{"compound": "CH3CH2OH(ads) → CH3CHOH(ads) + H(ads) on Ir(111) with 1.9 nm⁻² of preadsorbed hexafluoroacetylacetonate", "system": "1.61 nm² cell, hfac: hexafluoroacetylacetonate", "method": "RPBE//rev-vdW-DF2", "remark": "the barrier may be too high, as the path starts above the reactants' lowest state; the reactant is unbound in this method, so this means little", "activation energy from the adsorbed reactant [eV]": 0.75}
{"compound": "reaction AlH(hfac)* → Al(hfac)* + H* on Cu(111)", "system": "hfac: hexafluoroacetylacetonate", "method": "RPBE//rev-vdW-DF2", "activation energy from the adsorbed reactant [eV]": 0.03}